Relaxed structures from a DFT study of these cases:
- a C vacancy with added H near the interface of nitrided SiO2 on the polar faces of 4H-SiC
- a C vacancy near the interface of nitrided SiO2 on the polar faces of 4H-SiC

They can include metastable forms and reference structures, such as a clean host or a free molecule. Learned potentials proposed many of the starting structures, and made any amorphous part.

A periodic cell (C82H4N13O62Si122, charge +2, net moment 1 μB), relaxed in r2SCAN:
283
Lattice="11.0972 0 0 -0.4268 11.089 0 -0.4669 -0.38 26.8402" pbc="T T T"
C 7.998 0.699 0.543
C 2.038 2.055 0.714
C 6.356 6.51 0.75
C 3.298 7.284 0.689
C 0.221 7.945 0.683
C 10.142 2.936 0.795
N 5.019 1.376 0.924
C 1.229 5.054 0.866
N 8.389 8.783 0.885
N 5.42 9.564 0.864
N 2.463 10.247 0.943
N 10.556 10.967 0.898
N 7.109 3.606 0.973
N 4.207 4.282 0.975
N 9.265 5.821 1.011
Si 7.119 10.006 1.238
Si 1.589 0.322 1.347
Si 9.741 1.133 1.297
Si 6.696 1.901 1.34
Si 3.769 2.586 1.349
Si 5.042 7.848 1.262
Si 2.007 8.547 1.319
Si 10.06 9.285 1.283
Si 4.153 10.756 1.346
Si 0.776 3.327 1.417
Si 8.792 4.132 1.423
Si 5.856 4.775 1.428
Si 2.958 5.512 1.418
Si 8.063 7.073 1.393
Si -0.144 6.246 1.459
C 1.591 0.374 3.249
C 9.699 1.13 3.213
C 6.725 1.857 3.239
C 5.009 7.768 3.192
C 2.006 8.494 3.227
C 10.14 9.234 3.208
C 7.146 10.023 3.179
C 4.158 10.731 3.245
C 3.727 2.59 3.257
C 0.76 3.331 3.294
C 8.847 4.085 3.3
C 5.87 4.825 3.303
C 2.896 5.56 3.296
C -0.105 6.284 3.32
C 7.995 7.053 3.278
Si 6.714 8.294 3.845
Si 3.727 9 3.84
Si 8.854 10.483 3.832
Si 6.298 0.139 3.853
Si 3.302 0.869 3.871
Si 0.314 1.602 3.872
Si 8.424 2.351 3.878
Si 5.44 3.087 3.887
Si 2.467 3.826 3.904
Si 10.562 4.557 3.916
Si 7.571 5.325 3.912
Si 4.598 6.059 3.893
Si 1.605 6.782 3.895
Si 9.704 7.534 3.896
Si 0.735 9.735 3.856
C 6.307 0.139 5.763
C 3.307 0.872 5.78
C 0.316 1.605 5.781
C 8.432 2.349 5.782
C 5.446 3.09 5.789
C 2.461 3.833 5.801
C 10.566 4.565 5.808
C 7.572 5.32 5.803
C 4.593 6.06 5.793
C 1.602 6.787 5.802
C 9.703 7.533 5.795
C 6.71 8.279 5.767
C 3.729 9.001 5.763
C 0.741 9.733 5.77
C 8.856 10.476 5.751
Si 4.177 10.732 6.347
Si 1.597 0.368 6.362
Si 9.705 1.105 6.382
Si 6.729 1.861 6.396
Si 3.741 2.601 6.398
Si 0.752 3.332 6.404
Si 8.849 4.081 6.397
Si 5.866 4.821 6.41
Si 2.892 5.561 6.408
Si -0.116 6.3 6.403
Si 7.991 7.044 6.407
Si 5.011 7.778 6.399
Si 2.024 8.511 6.381
Si 10.13 9.253 6.397
Si 7.15 9.994 6.384
C 1.603 0.36 8.287
C 9.711 1.098 8.276
C 6.731 1.865 8.298
C 3.742 2.602 8.297
C 0.753 3.327 8.305
C 8.844 4.086 8.282
C 5.857 4.819 8.312
C 2.887 5.566 8.304
C -0.117 6.307 8.294
C 7.991 7.04 8.314
C 5.003 7.775 8.309
C 2.022 8.512 8.331
C 10.134 9.256 8.311
C 7.151 9.992 8.293
C 4.206 10.741 8.263
Si 2.507 10.249 8.743
Si -0.108 -0.116 8.931
Si 8.003 0.626 8.922
Si 5.027 1.385 8.906
Si 2.05 2.071 8.894
Si 10.103 2.834 8.866
Si 7.146 3.596 8.928
Si 4.155 4.33 8.944
Si 1.174 5.088 8.892
Si 9.277 5.801 8.93
Si 6.282 6.541 8.94
Si 3.303 7.28 8.949
Si 0.296 8.019 8.942
Si 8.423 8.763 8.932
Si 5.455 9.485 8.912
C 10.084 2.826 10.724
C 7.985 0.629 10.831
C 5.004 1.386 10.812
C 2.058 1.999 10.775
C 7.139 3.601 10.831
C 1.165 5.088 10.765
C 9.265 5.795 10.842
C 6.263 6.542 10.845
C 8.41 8.767 10.836
C 5.429 9.469 10.824
C -0.13 -0.114 10.852
C 4.139 4.33 10.864
C 3.262 7.314 10.873
C 0.256 8.008 10.864
Si 0.721 3.315 11.172
Si 6.722 1.887 11.448
H 1.889 10.121 11.381
Si 9.686 1.149 11.455
Si 3.704 2.599 11.485
Si 8.862 4.059 11.452
Si 5.863 4.819 11.492
Si 2.832 5.525 11.518
Si -0.141 6.239 11.513
Si 7.98 7.037 11.452
Si 4.988 7.747 11.514
Si 10.091 9.266 11.505
Si 7.141 9.997 11.464
Si 4.313 10.776 11.457
Si 1.437 0.453 11.645
Si 1.889 8.336 11.603
C 0.724 3.31 12.899
C 6.67 1.879 13.311
C 7.986 7.05 13.315
C 7.094 10.001 13.345
C 4.093 10.699 13.309
C 9.709 1.163 13.353
C 3.679 2.604 13.382
C 8.89 4.04 13.372
C 5.896 4.824 13.404
C 2.814 5.495 13.448
C 4.957 7.717 13.427
C 1.942 8.467 13.42
C 10.095 9.302 13.407
C -0.139 6.241 13.463
C 1.559 0.411 13.556
Si 2.202 3.726 13.915
Si -0.392 4.376 13.927
Si 7.652 5.323 13.949
Si 3.672 8.964 13.945
Si 6.251 0.161 13.953
Si 3.318 0.892 14.02
Si 0.321 1.848 13.957
Si 8.388 2.352 13.951
Si 5.415 3.125 14.015
Si 9.658 7.571 13.991
Si 6.691 8.255 13.993
Si 8.785 10.546 13.971
Si 4.547 5.95 14.082
Si 1.549 6.696 14.144
Si 0.683 9.726 14.13
C 0.722 3.306 15.227
H 6.697 8.26 15.472
O 3.633 0.946 15.63
O 8.366 2.174 15.583
O 7.949 5.443 15.555
O 3.462 8.961 15.559
O 8.532 10.725 15.597
N 6.276 0.395 15.685
O 4.544 5.669 15.712
N 9.49 7.769 15.692
N 5.364 3.094 15.764
N 1.632 6.787 15.896
N 0.72 9.415 15.853
Si 7.899 0.737 16.222
Si 5.043 1.457 16.316
H 0.705 3.283 16.315
Si 2.128 8.434 16.338
Si 8.977 6.309 16.465
O 10.357 5.438 16.706
Si 10.453 8.766 16.741
Si 5.008 4.49 16.766
Si 0.604 6.242 17.221
O 6.126 5.168 17.724
O 0.024 7.675 17.746
O 7.872 0.849 17.791
O 3.907 3.918 17.842
O 8.215 6.768 17.776
O 2.603 8.413 17.849
O 9.734 9.684 17.849
O 4.89 1.504 17.921
O 1.162 5.64 18.629
Si 6.868 6.343 18.56
O 5.946 7.666 18.711
O 0.281 0.633 18.826
Si 3.985 2.58 18.78
O 2.504 1.979 18.972
Si 10.002 10.468 19.244
Si 7.602 0.376 19.314
Si 2.468 8.845 19.396
O 6.015 10.328 19.353
O 2.074 10.411 19.381
Si 1.716 0.728 19.584
O 8.996 -0.236 19.804
Si 5.531 8.822 19.777
O 7.436 5.796 19.956
O 3.942 8.759 20.03
O 10.144 6.2 20.123
Si 0.683 6.357 20.057
O 1.423 7.822 20.105
O 7.399 1.736 20.151
O 4.627 2.801 20.23
O -0.382 9.797 20.57
Si 8.809 5.509 20.774
O 8.928 3.883 20.88
O 1.409 0.852 21.181
O 6.233 8.425 21.167
Si 7.916 2.704 21.361
O 1.202 5.628 21.406
Si 5.128 2.611 21.757
Si 0.207 10.659 21.843
O 6.545 3.382 21.921
O 5.436 1.066 22.16
O 8.584 6.14 22.232
O 7.591 10.417 22.162
O 8.651 1.825 22.508
Si 6.608 9.195 22.524
O 10.524 0.028 22.786
O 3.978 3.116 22.756
O 1.266 9.89 22.801
Si 8.969 0.315 23.005
Si 1.305 5.77 23.01
O 5.309 9.801 23.264
O 2.368 6.908 23.442
Si 5.278 0.23 23.539
Si 7.736 6.608 23.504
O 7.347 8.163 23.477
O 1.83 4.364 23.579
O 6.402 5.702 23.665
O -0.089 6.133 23.734
O 3.717 0.217 23.875
Si 3.191 3.655 24.048
Si 2.039 10.343 24.16
O 8.621 0 24.574
O 4.601 7.311 24.723
O 6.137 0.867 24.783
O 4.209 4.67 24.791
Si 5.307 5.851 24.83
O 8.64 6.522 24.823
Si 3.002 7.514 24.79
O 2.575 9.046 24.939
O 1.508 0.115 25.133
O 2.664 2.521 25.08
Si 10.134 6.046 25.09
O -0.046 2.149 25.206
O 8.275 2.365 25.35
Si 7.602 0.864 25.502
O 10 4.465 25.466
Si 1.432 1.642 25.671
Si 9.744 2.906 25.809
O 2.526 6.69 26.12
O -0.277 7.138 26.12
O 6.151 5.842 26.208
H 0.804 4.681 26.615

A periodic cell (C82H4N13O62Si122, charge +1), relaxed in r2SCAN:
283
Lattice="11.0972 0 0 -0.4268 11.089 0 -0.4669 -0.38 26.8402" pbc="T T T"
C 8.009 0.688 0.548
C 2.047 2.043 0.72
C 3.307 7.272 0.692
C 0.229 7.932 0.687
C 10.151 2.924 0.801
C 6.364 6.498 0.754
N 5.028 1.362 0.93
C 1.237 5.04 0.868
N 8.399 8.77 0.89
N 5.429 9.551 0.869
N 2.473 10.234 0.947
N 10.567 10.956 0.905
N 7.118 3.591 0.976
N 4.216 4.267 0.977
N 9.273 5.805 1.011
Si 7.128 9.993 1.249
Si 9.752 1.121 1.308
Si 5.051 7.836 1.272
Si 2.016 8.534 1.329
Si 10.07 9.273 1.294
Si 1.6 0.309 1.361
Si 6.705 1.886 1.351
Si 3.779 2.571 1.361
Si 0.785 3.314 1.428
Si 8.799 4.118 1.433
Si 5.865 4.76 1.434
Si 2.967 5.497 1.422
Si 8.073 7.059 1.4
Si 4.163 10.742 1.358
Si -0.136 6.232 1.464
C 9.71 1.119 3.221
C 6.736 1.84 3.248
C 5.019 7.754 3.194
C 2.017 8.48 3.232
C 10.153 9.223 3.214
C 7.157 10.012 3.185
C 1.604 0.362 3.257
C 3.737 2.574 3.264
C 0.768 3.316 3.3
C 8.854 4.07 3.305
C 5.88 4.809 3.304
C 2.905 5.545 3.293
C -0.096 6.27 3.32
C 8.006 7.039 3.279
C 4.168 10.716 3.252
Si 8.867 10.472 3.842
Si 6.305 0.123 3.87
Si 3.314 0.852 3.89
Si 0.327 1.586 3.89
Si 8.432 2.335 3.894
Si 5.451 3.071 3.898
Si 2.476 3.811 3.911
Si 10.569 4.544 3.923
Si 7.581 5.312 3.92
Si 4.607 6.042 3.896
Si 1.615 6.768 3.901
Si 9.715 7.523 3.903
Si 6.726 8.28 3.85
Si 3.738 8.986 3.851
Si 0.748 9.723 3.871
C 6.312 0.119 5.778
C 3.323 0.853 5.796
C 0.333 1.588 5.798
C 8.438 2.331 5.797
C 5.455 3.073 5.794
C 2.469 3.816 5.799
C 10.569 4.554 5.807
C 7.581 5.308 5.806
C 4.603 6.039 5.786
C 1.611 6.77 5.798
C 9.716 7.526 5.797
C 6.724 8.264 5.763
C 3.743 8.982 5.766
C 0.76 9.722 5.781
C 8.873 10.466 5.752
Si 1.621 0.352 6.404
Si 9.72 1.091 6.404
Si 6.729 1.84 6.419
Si 3.749 2.586 6.41
Si 0.757 3.324 6.41
Si 8.854 4.068 6.409
Si 5.875 4.804 6.415
Si 2.9 5.542 6.407
Si -0.107 6.288 6.407
Si 8.006 7.034 6.412
Si 5.026 7.754 6.394
Si 2.04 8.492 6.394
Si 10.149 9.247 6.41
Si 7.17 9.979 6.387
Si 4.182 10.706 6.385
C 1.642 0.348 8.332
C 9.726 1.086 8.295
C 6.718 1.838 8.32
C 3.744 2.59 8.294
C 0.748 3.33 8.294
C 8.841 4.075 8.288
C 5.867 4.8 8.309
C 2.897 5.542 8.295
C -0.112 6.3 8.291
C 8.011 7.034 8.312
C 5.027 7.741 8.284
C 2.043 8.477 8.317
C 10.163 9.259 8.315
C 7.182 9.975 8.278
C 4.208 10.695 8.306
Si 8.011 0.608 8.934
Si 4.995 1.35 8.941
Si 2.045 2.094 8.912
Si 10.106 2.83 8.876
Si 7.142 3.571 8.94
Si 4.164 4.314 8.948
Si 1.179 5.088 8.895
Si 9.286 5.792 8.934
Si 6.305 6.52 8.938
Si 3.332 7.248 8.937
Si 0.318 8.012 8.94
Si 8.459 8.759 8.938
Si 5.498 9.441 8.897
Si 2.516 10.184 8.859
Si -0.068 -0.113 8.972
C 10.071 2.845 10.729
C 7.994 0.612 10.835
C 4.877 1.339 10.835
C 1.999 2.183 10.768
C 7.113 3.554 10.836
C 1.164 5.141 10.764
C 9.284 5.796 10.842
C 6.312 6.509 10.84
C 8.493 8.769 10.838
C 5.595 9.325 10.765
C -0.025 -0.077 10.89
C 4.153 4.349 10.865
C 3.325 7.256 10.85
C 0.329 8.05 10.853
H 4.946 10.121 11.123
Si 0.687 3.396 11.187
Si 6.649 1.819 11.446
Si 8.015 7.045 11.447
Si 9.716 1.158 11.462
Si 3.664 2.655 11.488
Si 8.841 4.055 11.453
Si 5.874 4.805 11.491
Si 2.843 5.536 11.506
Si -0.119 6.29 11.503
Si 5.035 7.701 11.502
Si 2.024 8.39 11.504
Si 10.17 9.303 11.506
Si 7.198 9.968 11.456
Si 3.802 -0.091 11.577
Si 1.584 0.609 11.712
C 0.685 3.362 12.916
C 6.629 1.886 13.304
C 7.984 7.072 13.312
C 7.078 10.017 13.334
C 9.682 1.195 13.355
C 3.64 2.638 13.41
C 8.863 4.064 13.374
C 5.882 4.84 13.405
C 2.804 5.531 13.438
C -0.152 6.286 13.449
C 4.955 7.735 13.416
C 1.946 8.537 13.359
C 10.095 9.335 13.408
C 4.015 10.729 13.367
C 1.488 0.501 13.667
Si 6.191 0.165 13.913
Si 8.351 2.368 13.934
Si 2.165 3.774 13.928
Si -0.421 4.427 13.931
Si 7.635 5.348 13.945
Si 3.66 8.992 13.939
Si 0.276 1.905 13.995
Si 5.389 3.14 14.011
Si 9.653 7.608 13.981
Si 6.683 8.277 13.982
Si 8.77 10.573 13.96
Si 3.257 0.933 14.109
Si 4.536 5.974 14.075
Si 1.537 6.743 14.102
Si 0.676 9.787 14.123
C 0.676 3.384 15.244
H 6.693 8.273 15.462
O 8.328 2.186 15.57
O 7.928 5.479 15.556
O 3.474 8.918 15.559
O 8.517 10.738 15.591
N 6.248 0.398 15.667
O 3.602 1.008 15.713
O 4.533 5.684 15.71
N 9.489 7.798 15.689
N 5.372 3.113 15.767
N 0.735 9.426 15.847
N 1.611 6.802 15.87
Si 7.87 0.742 16.195
Si 5.051 1.479 16.326
H 0.658 3.377 16.333
Si 2.128 8.432 16.327
Si 8.958 6.348 16.458
O 10.326 5.468 16.723
Si -0.633 8.789 16.728
Si 5.005 4.505 16.756
Si 0.589 6.262 17.199
O 6.121 5.185 17.722
O 0.024 7.696 17.743
O 7.851 0.85 17.77
O 3.912 3.935 17.848
O 8.195 6.812 17.771
O 2.604 8.4 17.845
O 9.754 9.715 17.839
O 4.934 1.535 17.941
O 1.153 5.656 18.611
Si 6.858 6.36 18.552
O 5.924 7.672 18.722
O 0.274 0.673 18.842
Si 4.001 2.597 18.779
O 2.523 1.983 18.967
Si 10.002 10.494 19.235
Si 7.593 0.386 19.292
Si 2.458 8.849 19.381
O 6.008 10.336 19.358
O 2.054 10.413 19.353
Si 1.722 0.741 19.575
O 8.989 -0.221 19.788
Si 5.516 8.834 19.78
O 7.435 5.807 19.947
Si 0.68 6.366 20.041
O 3.927 8.782 20.035
O 7.392 1.743 20.14
O 10.14 6.206 20.119
O 1.416 7.832 20.105
O 4.621 2.817 20.242
O -0.388 9.822 20.567
Si 8.805 5.511 20.761
O 8.927 3.884 20.866
O 1.435 0.858 21.178
O 6.217 8.433 21.172
Si 7.915 2.706 21.348
O 1.199 5.636 21.394
Si 5.134 2.615 21.759
Si 0.215 10.674 21.838
O 6.551 3.387 21.919
O 5.45 1.07 22.164
O 8.582 6.13 22.227
O 7.617 10.402 22.157
O 8.646 1.823 22.496
Si 6.618 9.195 22.524
O 10.538 0.054 22.785
O 3.99 3.11 22.77
O 1.267 9.895 22.797
Si 8.977 0.318 23
Si 1.305 5.768 22.999
O 5.332 9.81 23.277
O 2.368 6.903 23.441
Si 5.289 0.237 23.544
Si 7.739 6.597 23.501
O 7.35 8.151 23.472
O 1.835 4.359 23.561
O 6.404 5.693 23.666
O -0.086 6.123 23.731
O 3.726 0.215 23.87
Si 3.191 3.654 24.051
Si 2.046 10.343 24.155
O 8.622 0 24.567
O 4.604 7.308 24.713
O 6.142 0.874 24.791
O 4.204 4.674 24.794
Si 5.309 5.849 24.833
O 8.645 6.51 24.818
Si 3.005 7.509 24.788
O 2.582 9.043 24.928
O 1.519 0.113 25.132
O 2.663 2.523 25.082
Si 10.141 6.037 25.092
O -0.039 2.14 25.212
O 8.286 2.359 25.353
Si 7.611 0.859 25.51
O 10.008 4.455 25.465
Si 1.439 1.635 25.681
Si 9.753 2.898 25.819
O 2.533 6.689 26.119
O -0.272 7.13 26.12
O 6.154 5.84 26.207
H 0.81 4.661 26.617

A periodic cell (C82H4N13O62Si122, net moment 1 μB), relaxed in r2SCAN:
283
Lattice="11.0972 0 0 -0.4268 11.089 0 -0.4669 -0.38 26.8402" pbc="T T T"
C 7.985 0.693 0.54
C 2.025 2.05 0.71
C 3.286 7.279 0.689
C 0.207 7.939 0.682
C 10.128 2.931 0.794
C 6.341 6.506 0.753
N 5.006 1.369 0.915
C 1.215 5.049 0.856
N 8.373 8.775 0.881
N 5.406 9.556 0.858
N 2.449 10.241 0.933
N 10.541 10.961 0.891
N 7.095 3.6 0.967
N 4.196 4.275 0.964
N 9.247 5.814 1.002
Si 7.104 9.996 1.247
Si 9.727 1.125 1.303
Si 6.681 1.895 1.345
Si 5.028 7.842 1.273
Si 1.993 8.541 1.323
Si 10.044 9.279 1.29
Si 1.575 0.315 1.352
Si 3.759 2.58 1.354
Si 0.763 3.324 1.419
Si 8.776 4.126 1.429
Si 5.842 4.768 1.433
Si 2.946 5.504 1.417
Si 8.048 7.066 1.402
Si 4.14 10.749 1.351
Si -0.161 6.239 1.458
C 1.576 0.369 3.239
C 9.681 1.123 3.207
C 6.711 1.849 3.236
C 3.715 2.583 3.249
C 4.996 7.761 3.19
C 1.991 8.484 3.218
C 10.122 9.228 3.203
C 7.131 10.017 3.178
C 4.145 10.724 3.237
C 0.746 3.326 3.285
C 8.83 4.077 3.297
C 5.857 4.818 3.3
C 2.885 5.55 3.283
C -0.124 6.275 3.307
C 7.98 7.047 3.278
Si 3.712 8.994 3.846
Si 8.837 10.476 3.843
Si 6.282 0.132 3.864
Si 3.289 0.862 3.874
Si 0.296 1.598 3.871
Si 8.408 2.342 3.889
Si 5.428 3.08 3.896
Si 2.455 3.817 3.906
Si 10.547 4.55 3.919
Si 7.557 5.318 3.922
Si 4.583 6.053 3.901
Si 1.589 6.766 3.887
Si 9.69 7.528 3.902
Si 6.699 8.288 3.857
Si 0.718 9.728 3.857
C 6.288 0.132 5.761
C 3.293 0.867 5.764
C 0.293 1.602 5.759
C 8.415 2.339 5.786
C 5.435 3.084 5.788
C 2.45 3.82 5.792
C 10.549 4.555 5.8
C 7.559 5.314 5.805
C 4.58 6.054 5.792
C 1.583 6.759 5.766
C 9.689 7.526 5.791
C 6.694 8.273 5.77
C 3.712 8.992 5.75
C 0.724 9.724 5.751
C 8.836 10.468 5.755
Si 1.575 0.37 6.354
Si 9.694 1.097 6.397
Si 6.71 1.85 6.415
Si 3.731 2.59 6.406
Si 0.738 3.322 6.405
Si 8.835 4.072 6.409
Si 5.853 4.816 6.423
Si 2.875 5.549 6.409
Si -0.128 6.288 6.404
Si 7.979 7.041 6.42
Si 4.992 7.777 6.413
Si 2 8.476 6.361
Si 10.119 9.248 6.408
Si 7.126 9.989 6.408
Si 4.157 10.726 6.365
C 1.582 0.369 8.225
C 1.99 8.457 8.23
C 4.159 10.734 8.25
C 9.705 1.086 8.285
C 6.712 1.853 8.311
C 3.739 2.596 8.29
C 0.744 3.319 8.291
C 8.832 4.076 8.284
C 5.849 4.819 8.315
C 2.876 5.552 8.294
C -0.133 6.292 8.286
C 7.98 7.041 8.316
C 4.984 7.778 8.312
C 10.122 9.252 8.309
C 7.117 9.989 8.312
Si 2.434 10.196 8.713
Si -0.081 -0.122 8.945
Si 7.997 0.62 8.943
Si 4.999 1.36 8.941
Si 2.049 2.061 8.894
Si 10.102 2.824 8.874
Si 7.134 3.587 8.942
Si 1.163 5.078 8.895
Si 9.266 5.796 8.936
Si 6.267 6.55 8.95
Si 3.275 7.276 8.945
Si 0.293 8.007 8.939
Si 8.408 8.772 8.948
Si 4.145 4.323 8.952
Si 5.392 9.503 8.954
H 2.391 10.016 10.171
C 10.101 2.823 10.726
C 8.02 0.629 10.844
C 5.011 1.395 10.845
C 2.075 2.049 10.761
C 7.143 3.603 10.839
C 1.163 5.089 10.76
C 9.264 5.795 10.841
C 6.261 6.57 10.849
C 8.393 8.796 10.847
C 0.021 -0.126 10.863
C 4.148 4.347 10.866
C 3.252 7.288 10.865
C 0.257 7.993 10.86
C 5.294 9.537 10.869
Si 0.747 3.309 11.168
Si 8.871 4.056 11.446
Si 7.985 7.054 11.448
Si 9.774 1.124 11.454
Si 6.723 1.876 11.458
Si 3.719 2.619 11.479
Si 5.867 4.835 11.487
Si 2.833 5.545 11.502
Si -0.127 6.255 11.499
Si 4.953 7.778 11.505
Si 10.129 9.281 11.492
Si 7.074 10.019 11.473
Si 1.783 0.367 11.644
Si 1.924 8.435 11.59
Si 4.009 10.844 11.589
C 0.745 3.313 12.896
C 9.743 1.161 13.35
C 6.695 1.881 13.331
C 7.999 7.057 13.315
C 3.698 2.606 13.403
C 8.907 4.045 13.367
C 5.907 4.835 13.402
C 2.825 5.501 13.443
C 4.96 7.728 13.43
C 10.122 9.305 13.41
C 7.107 10.01 13.362
C -0.129 6.243 13.458
C 1.958 8.456 13.457
C 4.142 10.722 13.462
C 1.602 0.42 13.615
Si 0.365 1.837 13.942
Si 8.422 2.353 13.938
Si 2.219 3.734 13.912
Si -0.37 4.376 13.913
Si 7.665 5.328 13.936
Si 6.269 0.163 13.994
Si 5.436 3.131 14.01
Si 9.678 7.576 13.978
Si 6.696 8.261 13.985
Si 3.683 8.978 13.984
Si 8.812 10.547 13.96
Si 3.343 0.899 14.107
Si 4.553 5.964 14.067
Si 1.561 6.706 14.132
Si 0.717 9.736 14.136
C 0.734 3.316 15.219
H 6.707 8.252 15.467
O 8.425 2.192 15.58
O 7.947 5.445 15.554
O 3.491 8.91 15.608
O 8.572 10.733 15.599
N 6.334 0.426 15.736
O 3.662 1.008 15.725
O 4.554 5.687 15.71
N 9.51 7.76 15.693
N 5.409 3.12 15.774
N 1.624 6.755 15.909
N 0.739 9.401 15.878
Si 7.959 0.761 16.222
Si 5.103 1.49 16.344
H 0.715 3.302 16.308
Si 2.133 8.398 16.338
Si 8.982 6.307 16.453
Si 5.016 4.506 16.748
O 10.342 5.422 16.739
Si -0.627 8.752 16.741
Si 0.598 6.227 17.22
O 6.12 5.178 17.738
O 7.965 0.877 17.801
O 3.911 3.935 17.837
O 8.221 6.772 17.771
O 0.016 7.657 17.768
O 2.596 8.368 17.865
O 9.744 9.672 17.859
O 4.973 1.554 17.963
Si 6.873 6.354 18.544
O 1.154 5.63 18.643
O 5.955 7.681 18.701
O 0.294 0.636 18.83
Si 4.011 2.604 18.775
O 2.542 1.966 18.968
Si 10.014 10.466 19.237
Si 7.636 0.391 19.299
O 6.043 10.344 19.334
Si 2.476 8.833 19.391
O 2.079 10.4 19.377
Si 1.737 0.724 19.57
O 9.017 -0.23 19.827
Si 5.545 8.842 19.756
O 7.432 5.814 19.954
O 3.958 8.781 20.026
O 10.14 6.219 20.14
Si 0.682 6.363 20.053
O 1.442 7.818 20.133
O 7.408 1.738 20.158
O 4.617 2.849 20.244
O -0.37 9.796 20.57
Si 8.802 5.523 20.769
O 8.925 3.895 20.882
O 6.248 8.444 21.149
O 1.429 0.853 21.172
Si 7.92 2.71 21.361
O 1.189 5.623 21.407
Si 5.126 2.625 21.758
Si 0.216 10.665 21.833
O 6.551 3.383 21.932
O 5.425 1.074 22.15
O 8.569 6.143 22.233
O 7.593 10.427 22.175
O 8.659 1.835 22.511
Si 6.606 9.203 22.513
O 10.532 0.04 22.776
O 3.983 3.121 22.771
O 1.268 9.895 22.798
Si 8.978 0.325 23.009
Si 1.29 5.771 23.008
O 5.298 9.804 23.241
O 2.346 6.914 23.441
Si 5.275 0.235 23.526
Si 7.722 6.61 23.503
O 7.329 8.164 23.473
O 1.824 4.368 23.577
O 6.389 5.703 23.664
O -0.105 6.125 23.732
O 3.716 0.224 23.873
Si 3.182 3.658 24.055
Si 2.036 10.351 24.158
O 8.633 0.006 24.578
O 4.588 7.314 24.699
O 6.143 0.859 24.766
O 4.197 4.677 24.796
Si 5.295 5.858 24.832
O 8.627 6.526 24.82
Si 2.99 7.518 24.787
O 2.573 9.053 24.931
O 1.5 0.122 25.121
O 2.651 2.522 25.077
Si 10.12 6.043 25.093
O -0.056 2.151 25.203
O 8.264 2.362 25.346
Si 7.601 0.858 25.509
O 9.979 4.46 25.455
Si 1.419 1.643 25.678
Si 9.731 2.903 25.815
O 2.521 6.693 26.113
O -0.29 7.138 26.113
O 6.137 5.857 26.205
H 0.792 4.676 26.606
